Simulation summary

formula	case	theory	remark	result
low-density amorphous structure of InGaZnO₄ at 5.24 grams per cubic centimetre	In atom (bonded to 5 O and 1 H; to 6 O without the defect; 2.25 Å from the defect) at an O vacancy holding two H (charge 0; as two H on metals; the missing O was bonded to 2 In and 1 Ga; nearest metals Ga at 1.8 Å, In at 2.3 Å, In at 2.4 Å, Ga at 3.2 Å and Ga at 3.4 Å)	HSE06 on r2SCAN geometries	such values missed their lab check, which had only other elements; a learned potential made the glass	¹¹⁵In quadrupolar coupling constant C_Q -137 MHz
Ti-doped wurtzite Al₀.₇₅Sc₀.₂₅N with Ti on 18.8% of cation sites and charge-compensating vacancies on 6.25% of cation sites	fully relaxed, single Al₂₄Sc₁₂Ti₉N₄₈ SQS, single domain	HSE	not checked against measurements	elastic constant C11 283 GPa; elastic constant C12 154 GPa; elastic constant C13 130 GPa; elastic constant C33 131 GPa; elastic constant C44 110 GPa
pristine Ru(0001)	ordered monolayer of the phosphonic acid C8H19O3P (R-PO(OH)2 → RPO3H* + ½ H2, R = octyl), areal density 3.17 nm⁻², 1-molecule supercell	rev-vdW-DF2	not checked against measurements	grafting energy per molecule from the vapour onto the ungrafted surface (favourable when negative) -2.58 eV; area-normalised energy of reaction between the uncoated substrate and the vapour (negative when exothermic) -8.2 eV/nm²; substrate workfunction (WF) before SAM deposition 5.34 eV
gas-phase dissociative ionization e⁻ + n-C3F7OCF=CF2 → CF3CFCF2OCFCF2 + F⁺ + 2 e⁻	parent molecule: perfluoro(propyl vinyl ether)	r2SCAN-D4//ωB97X-D3(BJ)	-	E_th (thermochemical, 0 K) 22.35 eV